Relaxed structures from a DFT study of Nb on Hf's site next to Si on Hf's site in HfO2 (P21/c)

They can include metastable forms, forms that only their symmetry keeps from distorting, and reference structures, such as a clean host or a free molecule. Many lattices were held, and may come from another functional. Learned potentials proposed many of the starting structures, and made any amorphous part.

A supercell with the defect (30 Hf, 1 Nb, 64 O and 1 Si atoms, charge -1, net moment 2 μB), relaxed in r2SCAN:
96
Lattice="1.7293 0 -10.4475 9.3624 0 5.2101 -5.1136 -10.3633 0.0068" pbc="T T T"
O -1.327 -8.66 -9.662
Hf 0.383 -2.443 -9.317
Hf -2.499 -10.168 -8.933
O -0.867 -6.04 -8.717
O 4.348 -0.858 -8.653
O 1.075 -9.007 -7.962
O 0.743 -4.029 -7.789
O 1.528 -1.423 -7.716
O 1.217 -6.442 -7.585
Si -0.309 -5.464 -7.229
O -1.722 -9.459 -7.055
O 3.321 -4.302 -7.018
Hf 5.043 -5.405 -6.806
Hf 5.076 -0.238 -6.756
Hf -2.856 -7.939 -6.338
Hf 2.125 -7.948 -6.291
Hf 2.114 -2.885 -6.255
Hf 7.293 -2.808 -6.33
O -1.013 -6.7 -6.169
O 3.886 -6.914 -6.055
O 3.874 -1.707 -6.027
O 5.739 -9.121 -5.363
O 5.69 -3.92 -5.374
O 0.612 -9.121 -5.345
O 6.189 -6.438 -5.161
O 0.659 -3.907 -5.173
O 6.222 -1.258 -5.13
O 1.115 -1.223 -5.098
O 1.295 -6.574 -4.909
O -2.116 -8.578 -4.49
O 2.968 -8.694 -4.437
O 2.98 -3.473 -4.398
O 7.978 -3.453 -4.422
Hf 4.638 -7.571 -4.164
Hf -0.382 -7.475 -4.156
Hf 4.644 -2.349 -4.157
Hf -0.41 -2.407 -4.105
Hf 6.754 -4.95 -3.778
Hf 1.766 -10.151 -3.699
Hf -3.331 -10.099 -3.724
Hf 1.749 -4.971 -3.682
O -1.624 -6.042 -3.41
O 3.532 -6.032 -3.424
O 8.595 -0.883 -3.418
O 3.5 -0.827 -3.441
O 0.217 -8.992 -2.733
O 5.324 -9.039 -2.741
O 5.334 -3.832 -2.722
O 0.168 -3.846 -2.626
O 5.811 -6.516 -2.53
O 0.698 -1.327 -2.493
O 5.804 -1.337 -2.505
O 0.664 -6.484 -2.44
O 7.683 -4.41 -1.852
O -2.586 -9.46 -1.84
O 2.513 -9.506 -1.801
O 2.526 -4.304 -1.8
Hf -0.899 -5.405 -1.48
Hf 4.224 -5.398 -1.53
Hf 4.238 -0.226 -1.536
Hf 9.352 -0.221 -1.537
Hf 1.314 -7.988 -1.08
Hf 6.499 -2.834 -1.092
Hf 1.315 -2.835 -1.035
O -2.11 -6.899 -0.797
O 3.052 -6.908 -0.822
O 3.038 -1.704 -0.823
O 8.196 -1.749 -0.816
O 4.925 -9.07 -0.155
O -0.258 -9.126 -0.111
O 4.898 -3.925 -0.131
O -0.321 -3.936 -0.048
O 0.213 -6.509 0.124
O 5.384 -6.428 0.085
O 0.222 -1.278 0.131
O 5.384 -1.275 0.085
O 2.083 -8.666 0.79
O 2.072 -3.455 0.802
O 7.197 -3.46 0.8
Hf -1.331 -7.579 1.077
Hf 3.78 -7.539 1.066
Hf 3.769 -2.397 1.06
Hf 0.903 -10.159 1.532
Hf 6.02 -4.964 1.513
Nb 0.764 -4.969 1.616
O 2.566 -6.078 1.801
O 7.723 -0.888 1.807
O 4.444 -9.028 2.464
O 4.431 -3.855 2.478
O 4.915 -6.517 2.69
O 4.917 -1.339 2.711
O 1.626 -9.494 3.42
O 6.731 -4.322 3.417
Hf 8.451 -0.239 3.685
Hf 5.559 -7.998 4.103
O 7.286 -1.743 4.431

A supercell with the defect (30 Hf, 1 Nb, 64 O and 1 Si atoms, charge -1, net moment 2 μB), relaxed in HSE06:
96
Lattice="1.7293 0 -10.4475 9.3624 0 5.2101 -5.1136 -10.3633 0.0068" pbc="T T T"
O -1.316 -8.68 -9.682
Hf 0.378 -2.446 -9.318
Hf -2.493 -10.167 -8.935
O -0.872 -6.053 -8.718
O 4.338 -0.874 -8.634
O 1.084 -9.008 -7.97
O 0.745 -4.041 -7.791
O 1.514 -1.434 -7.709
O 1.209 -6.449 -7.591
Si -0.308 -5.471 -7.242
O -1.714 -9.445 -7.072
O 3.327 -4.288 -7.029
Hf 5.036 -5.405 -6.807
Hf 5.071 -0.237 -6.754
Hf -2.855 -7.941 -6.34
Hf 2.126 -7.948 -6.289
Hf 7.296 -2.809 -6.33
O -1.01 -6.689 -6.167
Hf 2.123 -2.886 -6.247
O 3.876 -6.899 -6.038
O 3.866 -1.691 -6.007
O 0.621 -9.119 -5.351
O 5.748 -9.119 -5.371
O 5.702 -3.919 -5.379
O 6.178 -6.441 -5.155
O 0.677 -3.889 -5.16
O 6.214 -1.258 -5.121
O 1.104 -1.219 -5.09
O 1.291 -6.576 -4.901
O 2.976 -8.708 -4.454
O -2.108 -8.583 -4.506
O 2.998 -3.489 -4.409
O 7.987 -3.466 -4.437
Hf 4.632 -7.571 -4.166
Hf -0.383 -7.471 -4.158
Hf 4.642 -2.347 -4.154
Hf -0.411 -2.406 -4.103
Hf 6.758 -4.95 -3.78
Hf -3.326 -10.095 -3.725
Hf 1.772 -10.149 -3.697
Hf 1.754 -4.969 -3.677
O -1.628 -6.049 -3.403
O 3.523 -6.048 -3.405
O 8.585 -0.898 -3.402
O 3.491 -0.839 -3.425
O 0.229 -8.989 -2.74
O 5.333 -9.045 -2.75
O 5.346 -3.833 -2.727
O 0.177 -3.848 -2.624
O 5.802 -6.516 -2.525
O 0.686 -1.325 -2.486
O 5.794 -1.333 -2.496
O 0.655 -6.481 -2.435
O -2.578 -9.446 -1.858
O 7.689 -4.408 -1.868
O 2.523 -9.492 -1.817
O 2.534 -4.291 -1.811
Hf -0.904 -5.404 -1.481
Hf 4.22 -5.399 -1.529
Hf 4.232 -0.227 -1.535
Hf 9.348 -0.225 -1.538
Hf 1.318 -7.987 -1.082
Hf 6.504 -2.836 -1.09
Hf 1.318 -2.835 -1.029
O -2.118 -6.891 -0.791
O 3.043 -6.894 -0.805
O 3.028 -1.689 -0.807
O 8.188 -1.738 -0.801
O 4.937 -9.07 -0.164
O -0.248 -9.124 -0.12
O 4.908 -3.924 -0.136
O -0.313 -3.935 -0.046
O 0.198 -6.511 0.122
O 5.374 -6.429 0.089
O 0.213 -1.279 0.139
O 5.372 -1.277 0.094
O 2.091 -8.68 0.773
O 2.081 -3.464 0.787
O 7.205 -3.471 0.786
Hf -1.333 -7.586 1.068
Hf 3.774 -7.537 1.067
Hf 3.763 -2.397 1.061
Hf 0.908 -10.158 1.534
Hf 6.025 -4.963 1.512
Nb 0.763 -4.976 1.618
O 2.559 -6.095 1.82
O 7.712 -0.9 1.825
O 4.455 -9.027 2.456
O 4.44 -3.856 2.472
O 4.905 -6.514 2.695
O 4.907 -1.336 2.721
O 1.634 -9.48 3.404
O 6.737 -4.31 3.403
Hf 8.445 -0.241 3.685
Hf 5.562 -7.998 4.099
O 7.278 -1.731 4.448

A supercell with the defect (30 Hf, 1 Nb, 64 O and 1 Si atoms, charge -1, net moment 2 μB), relaxed in PBEsol:
96
Lattice="1.7293 0 -10.4475 9.3624 0 5.2101 -5.1136 -10.3633 0.0068" pbc="T T T"
O -1.319 -8.655 -9.66
Hf 0.391 -2.434 -9.318
Hf -2.497 -10.158 -8.933
O -0.868 -6.039 -8.703
O 4.346 -0.859 -8.651
O 1.076 -9.001 -7.955
O 0.769 -4.02 -7.803
O 1.529 -1.409 -7.717
O 1.242 -6.431 -7.588
Si -0.303 -5.459 -7.203
O -1.719 -9.46 -7.055
O 3.314 -4.314 -7.036
Hf 5.044 -5.41 -6.805
Hf 5.078 -0.242 -6.754
Hf 2.128 -7.955 -6.29
Hf -2.86 -7.944 -6.337
Hf 2.111 -2.886 -6.268
Hf 7.291 -2.814 -6.329
O -1.019 -6.71 -6.155
O 3.89 -6.917 -6.053
O 3.872 -1.711 -6.03
O 5.744 -9.121 -5.36
O 5.687 -3.922 -5.375
O 0.614 -9.125 -5.339
O 6.192 -6.436 -5.161
O 0.651 -3.918 -5.193
O 6.22 -1.259 -5.13
O 1.115 -1.225 -5.101
O 1.295 -6.574 -4.913
O -2.116 -8.582 -4.489
O 2.972 -8.693 -4.437
O 2.979 -3.478 -4.412
O 7.982 -3.453 -4.424
Hf 4.642 -7.565 -4.162
Hf -0.382 -7.475 -4.154
Hf 4.642 -2.346 -4.158
Hf -0.408 -2.402 -4.109
Hf 6.756 -4.945 -3.776
Hf -3.335 -10.094 -3.723
Hf 1.764 -10.146 -3.699
Hf 1.747 -4.968 -3.688
O -1.628 -6.045 -3.405
O 3.53 -6.031 -3.424
O 8.592 -0.882 -3.417
O 3.494 -0.832 -3.436
O 0.214 -8.994 -2.729
O 5.326 -9.032 -2.736
O 5.333 -3.829 -2.721
O 0.172 -3.848 -2.633
O 5.81 -6.513 -2.528
O 0.698 -1.33 -2.496
O 5.801 -1.336 -2.505
O 0.664 -6.487 -2.444
O -2.584 -9.46 -1.839
O 2.515 -9.504 -1.803
O 7.679 -4.399 -1.848
O 2.529 -4.303 -1.805
Hf -0.895 -5.409 -1.481
Hf 4.226 -5.403 -1.529
Hf 4.238 -0.23 -1.532
Hf 9.354 -0.224 -1.536
Hf 1.312 -7.993 -1.081
Hf 6.492 -2.833 -1.091
Hf 1.313 -2.843 -1.037
O -2.106 -6.894 -0.789
O 3.05 -6.908 -0.82
O 3.033 -1.707 -0.817
O 8.191 -1.744 -0.813
O 4.923 -9.07 -0.151
O -0.255 -9.123 -0.107
O 4.896 -3.924 -0.128
O -0.318 -3.938 -0.045
O 0.234 -6.499 0.123
O 5.382 -6.428 0.086
O 0.225 -1.277 0.129
O 5.379 -1.273 0.086
O 2.085 -8.666 0.79
O 2.063 -3.467 0.81
O 7.199 -3.459 0.799
Hf -1.32 -7.56 1.083
Hf 3.778 -7.531 1.067
Hf 3.767 -2.394 1.063
Hf 0.9 -10.153 1.534
Hf 6.018 -4.958 1.512
Nb 0.76 -4.961 1.611
O 2.542 -6.073 1.797
O 7.722 -0.889 1.807
O 4.445 -9.025 2.468
O 4.429 -3.855 2.481
O 4.904 -6.515 2.689
O 4.915 -1.341 2.71
O 1.63 -9.496 3.42
O 6.734 -4.322 3.415
Hf 8.455 -0.245 3.685
Hf 5.56 -8.001 4.107
O 7.286 -1.744 4.431

A supercell with the defect (30 Hf, 1 Nb, 64 O and 1 Si atoms, charge -1, net moment 2 μB), relaxed in RPBE:
96
Lattice="1.7293 0 -10.4475 9.3624 0 5.2101 -5.1136 -10.3633 0.0068" pbc="T T T"
O -1.343 -8.623 -9.626
Hf 0.391 -2.437 -9.32
Hf -2.501 -10.163 -8.931
O -0.848 -6.009 -8.715
O 4.369 -0.827 -8.686
O 1.063 -8.997 -7.948
O 0.749 -4.007 -7.795
O 1.547 -1.413 -7.728
O 1.247 -6.421 -7.578
Si -0.298 -5.445 -7.196
O -1.736 -9.482 -7.026
O 3.303 -4.335 -6.999
Hf 5.048 -5.407 -6.809
Hf 5.079 -0.24 -6.757
Hf 2.126 -7.95 -6.292
Hf -2.852 -7.934 -6.333
Hf 2.098 -2.889 -6.271
Hf 7.29 -2.81 -6.33
O -1.009 -6.718 -6.172
O 3.909 -6.946 -6.087
O 3.886 -1.738 -6.063
O 5.729 -9.124 -5.352
O 5.669 -3.924 -5.368
O 0.597 -9.126 -5.333
O 6.208 -6.432 -5.169
O 0.619 -3.957 -5.215
O 6.233 -1.255 -5.139
O 1.128 -1.23 -5.111
O 1.3 -6.57 -4.923
O -2.132 -8.561 -4.462
O 2.955 -8.668 -4.407
O 2.936 -3.435 -4.375
O 7.962 -3.423 -4.396
Hf 4.645 -7.569 -4.163
Hf -0.381 -7.477 -4.153
Hf 4.639 -2.351 -4.163
Hf -0.408 -2.411 -4.115
Hf 6.755 -4.945 -3.772
Hf 1.761 -10.151 -3.7
Hf -3.338 -10.103 -3.721
Hf 1.742 -4.975 -3.691
O 3.552 -5.998 -3.461
O 8.615 -0.852 -3.45
O 3.517 -0.8 -3.47
O -1.612 -6.022 -3.426
O 0.199 -8.991 -2.721
O 5.312 -9.028 -2.728
O 5.316 -3.828 -2.715
O 0.157 -3.843 -2.634
O 5.824 -6.515 -2.536
O 0.718 -1.332 -2.506
O 5.816 -1.342 -2.517
O 0.677 -6.489 -2.445
O -2.603 -9.486 -1.811
O 2.491 -9.536 -1.771
O 7.671 -4.413 -1.822
O 2.507 -4.333 -1.777
Hf -0.894 -5.407 -1.478
Hf 4.226 -5.399 -1.533
Hf 4.243 -0.223 -1.536
Hf 9.356 -0.216 -1.539
Hf 1.31 -7.99 -1.076
Hf 6.492 -2.829 -1.093
Hf 1.314 -2.837 -1.039
O 3.071 -6.939 -0.854
O 3.055 -1.734 -0.852
O -2.088 -6.92 -0.812
O 8.214 -1.773 -0.848
O -0.273 -9.126 -0.097
O 4.911 -9.075 -0.143
O 4.882 -3.927 -0.124
O -0.326 -3.941 -0.043
O 0.241 -6.495 0.128
O 5.397 -6.425 0.078
O 0.239 -1.273 0.118
O 5.398 -1.27 0.076
O 2.066 -8.641 0.82
O 2.052 -3.44 0.831
O 7.178 -3.433 0.827
Hf -1.323 -7.561 1.09
Hf 3.782 -7.537 1.065
Hf 3.769 -2.398 1.058
Hf 0.899 -10.159 1.533
Hf 6.017 -4.964 1.514
Nb 0.76 -4.959 1.62
O 2.567 -6.05 1.768
O 7.746 -0.864 1.772
O 4.428 -9.026 2.476
O 4.417 -3.853 2.486
O 4.924 -6.521 2.681
O 4.93 -1.345 2.7
O 1.61 -9.526 3.448
O 6.713 -4.352 3.446
Hf 8.458 -0.241 3.68
Hf 5.558 -7.997 4.11
O 7.306 -1.772 4.397
